| compound | method | remark | result |
|---|---|---|---|
| trigonal TiTe2 (0001)/trigonal MgAl2C2 (0001) | r2SCAN+rVV10 with HSE06 band edges | this method failed a lab check: a barrier's change between two metals on one substrate | electron Schottky barrier 2.27 eV; hole Schottky barrier 0.252 eV |
| α-Co2Si (100)/orthorhombic K2S3 (010), coincidence cell 2 | r2SCAN+rVV10 with HSE06 band edges | this method failed a lab check: a barrier's change between two metals on one substrate | electron Schottky barrier 0.679 eV; hole Schottky barrier 1.69 eV |
| Fm-3m Pt(100) on Pa-3 RuSe2(100) | r2SCAN+rVV10 with HSE06 band edges | this method failed a lab check: a barrier's change between two metals on one substrate | electron Schottky barrier 0.0196 eV; hole Schottky barrier 1.21 eV |
| cubic TiIr3 (100)/orthorhombic CaSnO3 (010) | r2SCAN+rVV10 with HSE06 band edges | this method failed a lab check: a barrier's change between two metals on one substrate | electron Schottky barrier 1.18 eV; hole Schottky barrier 3.03 eV |
| body-centered cubic K (110)/zircon-type ZrSiO4 (100) | r2SCAN+rVV10 with HSE06 band edges | this method failed a lab check: a barrier's change between two metals on one substrate | electron Schottky barrier 1.01 eV; hole Schottky barrier 5.48 eV |
| Cu(111) on MgF2(110) (rutile structure) | r2SCAN+rVV10 with HSE06 band edges | - | electron Schottky barrier 3.00 eV |
| Ru2Si/SiGe (100) metal-semiconductor junction | r2SCAN with HSE06 band edges | - | electron Schottky barrier 0.583 eV; hole Schottky barrier 0.451 eV |
| Im-3m Nb(110) on Ia-3 La2O3(110) | r2SCAN+rVV10 with HSE06 band edges | this method failed a lab check: a barrier's change between two metals on one substrate | electron Schottky barrier 0.960 eV; hole Schottky barrier 3.95 eV |
| face-centered cubic Au (111)/monoclinic HfZrO4 (102) [ferroelectric hafnia (210)] | r2SCAN+rVV10 with HSE06 band edges | this method failed a lab check: a barrier's change between two metals on one substrate | electron Schottky barrier 2.80 eV; hole Schottky barrier 2.92 eV |
| fcc Cu (100)/tetragonal Ba2HfS4 (001) | r2SCAN+rVV10 with HSE06 band edges | this method failed a lab check: a barrier's change between two metals on one substrate | electron Schottky barrier -0.322 eV; hole Schottky barrier 1.95 eV |
| face-centered cubic Pd (100)/hexagonal InN (11-20), coincidence cell 4 | r2SCAN+rVV10 with HSE06 band edges | this method failed a lab check: a barrier's change between two metals on one substrate | electron Schottky barrier -0.514 eV; hole Schottky barrier 1.20 eV |
| tetragonal TaMoN (001)/cubic SrSe (100) | r2SCAN+rVV10 with HSE06 band edges | this method failed a lab check: a barrier's change between two metals on one substrate | electron Schottky barrier 0.136 eV; hole Schottky barrier 2.80 eV |
| 1L-MoSe2/ZrTe2 | r2SCAN+rVV10 with HSE06 band edges | this method failed a lab check: a barrier's change between two contacts, against spectra | electron Schottky barrier 1.16 eV; hole Schottky barrier 0.647 eV |
| tetragonal YSi2 (001)/orthorhombic Sb2Se3 (100) | r2SCAN+rVV10 with HSE06 band edges | this method failed a lab check: a barrier's change between two metals on one substrate | electron Schottky barrier 0.676 eV; hole Schottky barrier 0.665 eV |
| 3C-Ag (100)/rhombohedral Ba2PCl (10-14) | r2SCAN+rVV10 with HSE06 band edges | this method failed a lab check: a barrier's change between two metals on one substrate | electron Schottky barrier 0.439 eV; hole Schottky barrier 1.38 eV |
| monoclinic CuAl (001)/cubic TiPtSn (100), coincidence cell 2 | r2SCAN+rVV10 with HSE06 band edges | this method failed a lab check: a barrier's change between two metals on one substrate | electron Schottky barrier 0.612 eV; hole Schottky barrier 0.593 eV |